Simulation summary

Task: estimate the r²SCAN result for Lu$_3$As$_2$S [#164].
Answer: phonon-limited in-plane resistivity ρ$_{ab}$ at room temperature 17.91 uOhm cm, ρ$_{ph}$(300 K) along c 19.49 uOhm cm, EPC constant λ 0.271 and electron mean free path λ (300 K) 11.49 nm